compound; space group; functional; calculated absorption onset energy minus bandgap [eV]; direct optical absorption onset E_onset at 10 μm⁻¹ [eV]; optical absorption coefficient for vertical transitions at a wavelength of 589 nm [per μm]; ideal PCE at 0.5 μm absorber thickness (direct transitions only) [%]
Sr3CaPu2N6; C2/m; r2SCAN shifted to the HSE06 gap; 0.00; 1.93; 10; 31.0
KIn2TiBr6; P-1; r2SCAN+U+rVV10 shifted to the HSE06 gap; 0.29; 3.89; 0.00; 8.6
Zn4MnTe5; Cm; r2SCAN+rVV10 shifted to the HSE06 gap; 0.05; 3.14; 0.00; 11.7
GaSbS3; Pnma; r2SCAN+rVV10 shifted to the HSE06 gap; 0.20; 3.10; 0.00; 12.5
KLi2LaSb2; P-3m1; r2SCAN+rVV10 shifted to the HSE06 gap; 0.60; 1.77; 35; 16.2
Ag8TeSe6; Pmn21; r2SCAN shifted to the HSE06 gap; 0.76; 1.23; 23; 3.0
Cu2MgSn3S8; R-3m; r2SCAN shifted to the HSE06 gap; 0.14; 2.15; 7.4; 28.3
C24H12F8I2N6O2; P-1; r2SCAN+rVV10 shifted to the HSE06 gap; 0.08; 3.32; 0.00; 6.4